{"formula": "gaseous La(NMe2)3", "case": "name: tris(dimethylamido)lanthanum", "xc": "binary-encounter-Bethe (BEB) theory on G0W0 levels//ωB97X-D3(BJ)", "remark": "not checked against measurements", "electron-impact total ionization cross section (TICS) at 8 eV [Å²]": 0.295, "electron-impact total ionization cross section (TICS) at 10 eV [Å²]": 1.75, "electron-impact total ionization cross section (TICS) at 12 eV [Å²]": 3.67, "electron-impact total ionization cross section (TICS) at 15 eV [Å²]": 7.13, "electron-impact total ionization cross section (TICS) at 20 eV [Å²]": 14.4, "electron-impact total ionization cross section (TICS) at 30 eV [Å²]": 24.4}
{"formula": "fluorinated monoclinic ZrO2(-111), with 18.0 F per nm²", "case": "reaction Zr* + 4 F* + 2 H(Me2amd)(g) → Zr vacancy + ZrF2(Me2amd)2(g) + 2 HF(g) (Me2amd = N,N'-dimethylacetamidinate) at a top Zr atom (originally bonded to 6 F; already out on the surface, 6.4 Å from its lattice site), in a rebuilt form of the surface, 1.33 nm² cell", "xc": "RPBE//r2SCAN+rVV10", "remark": "r2SCAN+rVV10 missed its lab check on which materials etch; the last uptake includes an O atom's return to its site; the surface has many rebuilt forms, and lower ones may exist; the surface is metastable, as it has a lower form", "overall ΔE per removed atom [eV]": 2.31}
{"formula": "Si(100)-(2×1):H with one H bonded to each Si of every dimer", "case": "band of the antisymmetric deformation of CH3 bonded to O (mixed with the antisymmetric deformation of CH3 bonded to C; umbrella of CH3 bonded to O; 2 modes per cell) at the reacting site after the step Si-H* + Hf(MeCp)2Me(OMe) → Si-Hf(MeCp)2(OMe)* + CH4, supercell cross-section 1.2 nm²", "xc": "r2SCAN+rVV10", "remark": "the product may have lower forms", "portion of the band attributable to the stated motion [%]": 44}
{"formula": "CH3CH2C on Si/Ti-terminated Ti5Si3(0001)", "xc": "RPBE//rev-vdW-DF2", "remark": "the same calculation in rev-vdW-DF2 missed its lab check; the program warned about an electronic state", "E_f (vs. CH4(g), H2(g)) [eV]": 2.32}
{"formula": "bare CoSi2(111), ending in a Si-Co-Si trilayer", "case": "ordered monolayer of the amine C4H11N (R-NH2 → RNH2*, R = butyl), 3.28 molecules per nm², 2 per cell", "xc": "rev-vdW-DF2", "remark": "this kind of calculation missed its lab check; not every molecule is bonded to the surface", "molecular layer thickness, taken as the vertical distance from the uncoated surface's top atom to the layer's top atom, H not counted [angstrom]": 4.9}
{"formula": "Se-doped InN (P63mc, 2.78% of N sites substituted, 8.9×10²⁰ cm⁻³)", "case": "ordered array of charge-neutral dopants, undoped r2SCAN cell parameters, dopant point group 3m", "xc": "r2SCAN", "remark": "not checked against measurements", "interatomic distance from Se averaged over its first nearest neighbors (1NN) [angstrom]": 2.554, "distance from Se to its closest neighboring atom [angstrom]": 2.544, "largest first-shell Se–neighbor separation [angstrom]": 2.584, "Se off-centering distance [angstrom]": 0.07, "mean nearest-neighbour distance at the substitution site in the pristine host [angstrom]": 2.163}
{"formula": "cubic Y2O3", "sg": "Ia-3", "case": "Al on Y's site next to Ca on Y's site, charge 0, spin 1/2, on the Y site with 6 O at a mean 2.28 Å and the Y site with 6 O at a mean 2.28 Å, about C1 symmetry, nucleus: O with 4 Y at 2.23 to 2.35 Å, 2.81 Å from the atom with the most spin", "xc": "DD-PBE0 on HSE06 geometries", "remark": "a lower, rearranged state exists", "¹⁷O hyperfine coupling (Axx + Ayy + Azz)/3 [MHz]": -10.3, "¹⁷O anisotropic hfi parameter (A∥ − a)/2 [MHz]": -7.56, "¹⁷O nuclear quadrupole coupling e²Qq/h [MHz]": 0.86, "N↑ − N↓ in the atom's Voronoi cell [electrons]": 0.041}
{"formula": "HfOF2 in the amorphous phase", "case": "reaction HfH4* → Hf vacancy + HfH4(g) at a top Hf atom (originally bonded to 6 F), 1.39 nm^2 surface supercell", "xc": "r2SCAN+rVV10", "remark": "not checked against measurements; one site of one small amorphous model", "desorption energy of the volatile etch product [eV]": 4.83}
{"formula": "amorphous Si3N4 with 4.3 F and 4.3 NH per nm²", "case": "Al atom (bonded to 3 C, and to N of the surface) of intact adsorbed AlMe3, coverage 0.86 per nm²", "xc": "PBEsol ΔSCF on r2SCAN+rVV10 geometries", "remark": "its lab check passed, but had no case like this; one small patch, and a learned potential made the glass; the surface is metastable, as it has a lower form; its calibration, in a metal, may not carry over", "Al 2p3/2 core ionization energy (relative to the vacuum level of the surface with no adsorbate, calibrated using one experimental peak) [eV]": 76.68}
{"formula": "a-Ga-Zn-O (cation ratio Ga:Zn = 5:1)", "case": "H atom (of a hydroxyl; nearest O at 0.977 and 1.81 Å; its O has Ga at 1.91 Å (which has 5 O), Zn at 1.91 Å (4 O)) at interstitial H (charge -1; as a hydroxyl; nearest metals Ga at 2.3 Å, Zn at 2.4 Å, Ga at 2.6 Å, Ga at 3.1 Å and Zn at 3.2 Å)", "xc": "r2SCAN", "remark": "such values missed their lab check, which had only other elements; a learned potential made the glass; metals trap two of the electrons", "²H quadrupolar coupling constant (C_Q) [MHz]": 0.252, "η (EFG)": 0.13}
{"formula": "reaction Ir(hfac)(CO)2* → Ir(CF3C(O)CC(CF3)O)(CO)2* + H* on Ir(111) precovered with 1.2 hfac per nm²", "case": "1.61 nm² cell, hfac: hexafluoroacetylacetonate", "xc": "optB88-vdW//rev-vdW-DF2", "remark": "the same calculation in rev-vdW-DF2 missed its lab check on clean surfaces' barriers", "forward barrier Ea,fwd, referenced to the adsorbed reactant [eV]": 1.08, "ETS − E(gas-phase reactant) [eV]": -1.96, "change in transition-state energy from the clean surface, with both energies relative to the gas [eV]": -0.30}
{"formula": "Ti(CH3)Cl3(ads) → Ti(CH2)Cl3(ads) + H(ads) on Si-terminated C54-TiSi2(111), H-precovered at 17.6 nm⁻²", "case": "cell cross-section 1.36 nm^2", "xc": "rev-vdW-DF2", "remark": "this method missed its lab check on clean surfaces' barriers; the surface itself rearranges; the layer rearranges into a higher form than its reference, and a lower one may exist; it may split as it lands; the layer has a lower arrangement that the search missed; the search may have missed a lower arrangement of the layer; may include a further rebuilding of the surface", "forward barrier Ea,fwd, referenced to the adsorbed reactant [eV]": 1.48}
{"formula": "outward diffusion of H at the N-terminated ε-TaN(10-11) surface", "case": "the most weakly bound atom of an adsorbed layer of 9.5 H atoms/nm² (8 per cell), with the others left on the surface, from its most stable site 2.15 to 4.3 Å deep to that up to 2.15 Å deep", "xc": "r2SCAN+rVV10 on rescaled rev-vdW-DF2 geometries", "remark": "not checked against measurements", "overall barrier height excluding zero-point energy [eV]": 2.24}
{"formula": "C-type La2O3", "case": "hafnium substitutional on lanthanum, substitutional site 8a, coordination number 6 with O ligands, mean bond length at the site 2.45 Å", "xc": "r2SCAN with HSE06 band edges", "remark": "a further charge may be stable; this method missed its lab check", "q_min (lowest stable charge state) [e]": 0.00}
{"formula": "RuH2(PF3)4 + HCl → RuHCl(PF3)4 + H2 (gas-phase protonolysis)", "xc": "PW6B95-D3(BJ)//ωB97X-D3(BJ)", "remark": "the same calculation in ωB97M-V missed its lab check on transition metals' reaction enthalpies", "ΔH of reaction at 298 K [kJ mol⁻¹]": -19.6}
{"formula": "O interstitial near the interface between Al2O3 and Ga-terminated GaAs(001)", "case": "2.4 Å into the GaAs from interface 2, the lower cation-terminated (001) face of GaAs against Al2O3, bonded to 1 As + 1 Ga at charge 0, bonded to 4 Ga at charge -2", "xc": "HSE06", "remark": "one site in one model; one charge is only metastable; its depth differs with its charge; this method missed its lab check", "defect level (0/-2) above EV of a-Al2O3 [eV]": 4.27, "(0/-2) charge transition level below the CBM of amorphous Al2O3 [eV]": 1.17}
{"formula": "HCOOH* on CH2CHCHCH2-precovered Ru(0001), 2.0 CH2CHCHCH2 nm⁻²", "case": "cell cross-section 1.02 nm^2", "xc": "RPBE//rev-vdW-DF2", "remark": "the same calculation in rev-vdW-DF2 missed its lab check on clean surfaces", "adsorption energy E_ads (negative = bound) [eV]": -0.05, "weakening of adsorption relative to the clean surface (positive if weaker) [eV]": 0.13}
{"formula": "amorphous phase of In-Ga-Zn-O with 1:3:6 cation stoichiometry", "case": "H atom (neighbours Zn at 1.65 Å (which has 3 O), Zn at 1.66 Å (3 O); nearest O at 2.59 and 2.65 Å) at an O vacancy holding one H (charge -1; as H on metal; the missing O was bonded to 1 In, 1 Ga and 2 Zn; nearest metals Zn at 1.9 Å, Zn at 2.0 Å, Ga at 2.0 Å, In at 2.2 Å and Zn at 2.8 Å)", "xc": "HSE06 on r2SCAN geometries", "remark": "such values missed their lab check, which had only other elements; a learned potential made the glass; it may ionize in a larger cell; metals trap two of the electrons, and in HSE06 such forms are almost never as stable as charge +1", "²H quadrupolar coupling constant (C_Q) [MHz]": 0.092, "η (EFG)": 0.10}
{"formula": "C diffusion along the coincidence interface of Cu(111) with C-terminated 3C-SiC(-1-1-1)", "case": "matched at 13:9 surface cells, rotated by 13.9°, SiC strained by -1.4% and -1.4%", "xc": "PBEsol", "remark": "the same calculation in r2SCAN missed its lab check; an idealized interface", "Q along [-101] (formation + migration) [eV]": 1.15, "Q along [1-21] (formation + migration) [eV]": 1.15, "minimum activation energy over directions, referenced to bulk diffusion [eV]": -0.05, "difference between grain-boundary and bulk activation energies plus segregation energy (lowest-barrier direction) [eV]": -0.26}
{"formula": "gas-phase channel e⁻ + WOCl4·C4H8O → WOCl3·C4H8O + Cl⁺ + 2 e⁻", "case": "thf: tetrahydrofuran", "xc": "r2SCAN-D4//ωB97X-D3(BJ)", "remark": "not checked against measurements", "thermodynamic threshold (T = 0 K) [eV]": 15.85}
{"formula": "alpha-Al2O3", "case": "rhodium substitutional on aluminum, charge -3, spin 1/2, about C1 symmetry, nucleus: O with 3 Al at 1.81 to 1.83 Å and 1 Rh at 2.05 Å, 2.05 Å from the atom with the most spin", "xc": "r2SCAN on HSE06 geometries", "remark": "this charge is never the stable one; in a test radical the isotropic part was over 25% off the all-electron value", "¹⁷O hyperfine coupling (Axx + Ayy + Azz)/3 [MHz]": -6.13, "¹⁷O anisotropic hfi parameter (A∥ − a)/2 [MHz]": -5.87}
{"formula": "InGaZnO4 (amorphous, surface OH: 6.9 nm⁻²)", "case": "band of the Ti-Cl stretch of Cl bonded to Ti (mixed with the Ti-Cl stretch of Cl bonded to Ga and Ti; Zn-O stretch of OH bonded to two Zn; the lower in wavenumber of 2 such; one mode per cell) at the reacting site after the step O-H* + TiCl4 → O-TiCl3* + HCl, supercell cross-section 1.2 nm²", "xc": "rev-vdW-DF2", "remark": "not checked against measurements; one small patch, and a learned potential made the glass; the product may have lower forms; less sure, as it couples to atoms that were held", "IIR per cell (E ⊥ surface) [km/mol]": 17}
{"formula": "the aqueous cleavage of the Si-Si bond of SiH(NH2)2-SiH3 (a cluster model of silicon-rich nitride) by water", "case": "3 further explicit waters, in pure water, associative path", "xc": "ωB97M-V/SMD//B3LYP-D4", "remark": "this method missed its lab check", "electronic energy of the reactant complex relative to the isolated reactants [kJ mol⁻¹]": -28.6, "E_elec rel. to isolated reactants (TS1, Si-O formation, 2 × H transfer) [kJ mol⁻¹]": 33.6, "relative electronic energy of the first intermediate (adduct, separated reactants = 0) [kJ mol⁻¹]": -63.8, "electronic energy of the second saddle point (H transfer) relative to the separated-reactant asymptote [kJ mol⁻¹]": -27.4, "electronic energy change on forming the second intermediate (an adduct) from the isolated reactants [kJ mol⁻¹]": -54.1, "relative electronic energy of TS3 (Si–O bond forming, separated reactants = 0) [kJ mol⁻¹]": -24.2}
{"formula": "amorphous phase of In-Ga-Zn-O with 5:1:3 cation stoichiometry", "case": "In atom (neighbours O at 2.04, 2.11, 2.22 and 2.23 Å; H at 1.84 Å; nearest metal In at 3.14 Å; 1.84 Å from the defect) at an O vacancy with one H 2.5 Å away (charge -1; as H on metal; the missing O was bonded to 2 In, 1 Ga and 1 Zn; the metals nearest to the vacant site are In at 1.8 Å, In at 1.9 Å, In at 2.7 Å, In at 3.3 Å and Ga at 3.6 Å)", "xc": "r2SCAN ΔSCF", "remark": "not checked against measurements; a learned potential made the glass; it may ionize in a larger cell; metals trap two of the electrons, and in HSE06 such forms are almost never as stable as charge +1; without the cell's charged background, about 0.2 eV higher per unit of positive charge", "core-electron binding energy shift ΔCEBE of In 3d from the In mean in the defect-free film [eV]": -0.04}